## Zr2Ti4C3S3 in C2/c, #15
r2SCAN results
mean Bader basin volume V_Bader of Zr: 12.0 Å^3
mean Bader basin volume V_Bader of Ti: 9.0 Å^3
mean Bader basin volume V_Bader of C: 14.1 Å^3
mean Bader basin volume V_Bader of S: 20.0 Å^3